First-principles data

With HSE06 + SOC, we obtain for In0.25Ga0.75N/Al0.5625Ga0.4375N on GaN(10−10) (remark: this method failed a lab check: barrier for holes) a hole barrier from the first layer into the second of 0.551 eV.
With r2SCAN+rVV10, we obtain for Fm-3m CaS(100) on P-3m1 SrMg2Bi2(0001) a work of separation of 0.802 J/m², a shortest distance across of 2.55 Å and an interface dipole of -1.01 eV.
Calculations on R-3m Bi2Se3(0001) on P63mc CdBr2(0001) [4H polytype] with r2SCAN+rVV10 with HSE06 band edges yield a valence offset (film less substrate) of 2.08 eV and a conduction offset (film less substrate) of -1.59 eV.
Calculations on Bi2TeO5(100) (Aem2)/PdS2(001) (Pbca) with r2SCAN+rVV10 with HSE06 band edges yield a valence offset (film less substrate) of -0.825 eV and a conduction offset (film less substrate) of 1.36 eV.
With r2SCAN+rVV10, we obtain for the NaCl(100) (Fm-3m)/AgScSe2(10-10) (P-3m1) interface a work of separation of 0.347 J/m², a shortest distance across of 2.51 Å and an interface dipole of -1.87 eV.
With r2SCAN+rVV10, we obtain for the BaTiO3(100) (P4mm)/InSe(0001) (P6_3/mmc) interface a work of separation of 0.338 J/m², a shortest distance across of 2.98 Å and an interface dipole of 0.114 eV.
With r2SCAN+rVV10, we obtain for the MgS(100) (Fm-3m)/GaP(110) (F-43m) interface a work of separation of 0.675 J/m², a shortest distance across of 2.56 Å and an interface dipole of -1.21 eV.
With r2SCAN+rVV10, we obtain for R-3m CdCl2(0001) on Fm-3m CaO(100) a work of separation of 0.296 J/m², a shortest distance across of 3.05 Å and an interface dipole of 0.00901 eV.
Calculations on P63mc BeO(10-10) on Pnma GeS(100) with r2SCAN+rVV10 yield a work of separation of 0.416 J/m², a shortest distance across of 2.85 Å and an interface dipole of -0.525 eV.
With HSE06 + SOC, we obtain for the InxAl1−xAs (x = 0.5)/InxAl1−xP (x = 0.875) interface grown on InP(001) an electron barrier from the first layer into the second of -0.0570 eV, a hole barrier from the first layer into the second of 0.201 eV, a theoretical first layer's gap of 1.43 eV and a theoretical second layer's gap of 1.57 eV.
Calculations on AgCl(100) (Fm-3m)/MgSe(100) (Fm-3m) with r2SCAN+rVV10 with HSE06 band edges yield a valence offset (film less substrate) of -0.801 eV and a conduction offset (film less substrate) of -0.979 eV.
Calculations on ordered In0.75Ga0.25N (Pmn2_1, No. 31) with r²SCAN yield a formation energy of -0.22 eV/atom.
Calculations on CaI2(0001) (P-3m1)/GeSe(100) (Pnma) with r2SCAN+rVV10 with HSE06 band edges yield a valence offset (film less substrate) of -1.96 eV and a conduction offset (film less substrate) of 0.985 eV.
With r2SCAN+rVV10, we obtain for the Nb3Ge(100) (Pm-3n)/BeO(10-10) (P6_3mc) interface a shortest distance across of 2.17 Å and an interface dipole of 0.309 eV.
With r2SCAN+rVV10 with HSE06 band edges, we obtain for single-layer Bi2Te3 on a Pt(111) electrode (remark: this method failed a lab check: a barrier's change between two contacts, against spectra) a hole barrier of 1.12 eV.
Calculations on Sn2CdHf9 (P4/mmm, No. 123) with r²SCAN yield a volume of 21.4 Å³/atom.
Calculations on Sc3MgN (Pm-3m) with r²SCAN yield a density of 3.13 g/cm³, an energy above competing phases of -4 meV/atom, a cohesive energy of 4.62 eV/atom and a states at Fermi level of 0.77 per eV per atom.
Calculations on the Au(111) (Fm-3m)/TaO2(100) (P4_2/mnm) interface with r2SCAN+rVV10 yield a work of separation of 0.863 J/m², a shortest distance across of 2.82 Å and a contact potential of 0.988 eV.
Calculations on P6/mmm LaGa2(0001) on P63mc BeO(10-10) with r2SCAN+rVV10 (remark: this method failed a lab check: work of separation) yield a work of separation of 0.933 J/m².
Calculations on I4/mcm Hf2Si(001) on Pnma Ca2Si(100) with r2SCAN+rVV10 with HSE06 band edges (remark: this method failed a lab check: a barrier's change between two metals on one substrate) yield an electron barrier of -0.0632 eV and a hole barrier of 0.740 eV.
Calculations on NaSbO3/PbTiO3 on NdGaO3(001) with a dielectric-dependent hybrid + SOC (remark: this method failed a lab check: barrier for electrons) yield an electron barrier from the first layer into the second of 0.911 eV.
Calculations on single-layer PtSe2 on a Rh(111) electrode with r2SCAN+rVV10 with HSE06 band edges (remark: this method failed a lab check: a barrier's change between two contacts, against spectra) yield an electron barrier of 1.15 eV and a hole barrier of 0.587 eV.
With r²SCAN, we obtain for Zr3Ru (P4/mmm) a formation energy of -0.32 eV/atom.
Calculations on SiO2/HfO2 (amorphous, oxide dipole layer with B/Be = 50/50) with r²SCAN (remark: a learned potential made the glass) yield a threshold shift of -0.010 V, an added thickness of 1.63 Å and an energy per cation from its crystalline oxide of 0.317 eV.
With r2SCAN+rVV10 with HSE06 band edges, we obtain for NaF(100) (Fm-3m)/Bi12SiO20(100) (I23) a valence offset (film less substrate) of -2.41 eV and a conduction offset (film less substrate) of 3.06 eV.
Calculations on P4mm BaTiO3(100) on P42/nmc ZrO2(001) with r2SCAN+rVV10 yield a work of separation of 1.51 J/m² and a shortest distance across of 1.92 Å.
With r²SCAN, we obtain for Ti3V5C3 (P4/mmm) a density of 5.47 g/cm³, an energy above competing phases of 21 meV/atom, a cohesive energy of 6.03 eV/atom and a states at Fermi level of 0.48 per eV per atom.
With r2SCAN with HSE06 band edges, we obtain for an Y contact to Si(001) an electron barrier of 0.124 eV and a hole barrier of 0.995 eV. Measurements on Y on Si find a Schottky barrier for electrons of 0.39 eV (n-type; contact is a silicide of the listed metal) and a Schottky barrier for holes of 0.68 eV ((100) face, p-type, polycrystalline contact, I-V).
With r2SCAN with HSE06 band edges, we obtain for a Sc contact to InAlAs2(110) (remark: this method failed a lab check: a barrier's change between two contacts on one III–V crystal; this method failed a lab check: a barrier's change between two nitrides or other such compounds on Si or Ge) an electron barrier of 0.328 eV and a hole barrier of 1.03 eV.
With r²SCAN, we obtain for a Mg/amorphous ZrO2 stack (remark: a learned potential made the glass; this method failed a lab check: effective work function on HfO₂) an effective work function of 3.50 eV.
With vdW-DF-cx, we obtain for HfMg2N2 (P-3m1, No. 164) a density of 6.32 g/cm³, an energy above competing phases of 91 meV/atom and a states at Fermi level of 0.21 per eV per atom.
Calculations on YCuSn (P63/mmc) with r2SCAN+rVV10 yield a density of 6.96 g/cm³, a cohesive energy of 4.63 eV/atom and a states at Fermi level of 0.284 per eV per atom.